DFT results

Q: What does derived from harmonic phonons (r2SCAN, with PBEsol+U's Born charges) give for nickel(II) orthosilicate spinel?
A: The r2SCAN harmonic volumetric specific heat at 298 K is 3.1 MJ/(m³·K).

Task: estimate the r2SCAN meta-GGA result for nacaphite (Na2Ca(PO4)F).
Answer: r2SCAN harmonic volumetric specific heat at 298 K 2.44 MJ/(m³·K)

Task: estimate the r2SCAN meta-GGA result for Mg3Al2Si3O12 in Ia-3d.
Answer: r2SCAN harmonic volumetric specific heat at 298 K 2.88 MJ/(m³·K)